[HSE] 3C-SiC (F-43m), Cu on Si's site, 3C polytype, charge -2, spin 1/2, about C1 symmetry, nucleus: Cu with 4 C at 2.01 to 2.04 Å, part of the defect and with the most spin (remark: transition-metal guests' couplings missed their lab check; the orbital term is left out, and may be large): dipolar ⁶³Cu hyperfine coupling A_dip (A∥ = A_iso + 2A_dip) = -132 MHz